DFT-r2SCAN predicts that V₆MnRu in No. 38 has a nearest neighbours (V–Mn) of 2.52 Å, a nearest neighbours (V–V) of 2.52 Å and a nearest neighbours (V–Ru) of 2.54 Å.
r2SCAN+U predicts that CuMg14NiO16 in Pmmm has a nearest neighbours (Cu–O) of 2.03 Å, a nearest neighbours (Ni–O) of 2.04 Å and a nearest neighbours (Mg–O) of 2.06 Å.
DFT-r2SCAN gives Sr₆PdPt₂ in No. 162 a nearest neighbours (Sr–Pt) of 3.01 Å and a nearest neighbours (Sr–Pd) of 3.10 Å.
r2SCAN+rVV10 gives Cd₂SnCl₈ in No. 121 a nearest neighbours (Sn–Cl) of 2.30 Å and a nearest neighbours (Cd–Cl) of 2.46 Å.
DFT-r2SCAN predicts that TiRhAu in Imm2 has a nearest neighbours (Ti–Rh) of 2.58 Å and a nearest neighbours (Rh–Au) of 2.78 Å.
DFT-r2SCAN gives NaAuGe in No. 44 a nearest neighbours (Ge–Ge) of 2.55 Å, a nearest neighbours (Au–Ge) of 2.58 Å, a nearest neighbours (Na–Au) of 3.01 Å and a nearest neighbours (Na–Ge) of 3.08 Å.
DFT-r2SCAN gives CsLi₂Cd₂F₇ in No. 44 a nearest neighbours (Li–F) of 2.03 Å, a nearest neighbours (Cd–F) of 2.19 Å and a nearest neighbours (Cs–F) of 3.11 Å.
DFT-r2SCAN gives LaZn₂Al₃ in No. 191 a nearest neighbours (Zn–Al) of 2.65 Å and a nearest neighbours (La–Zn) of 3.24 Å.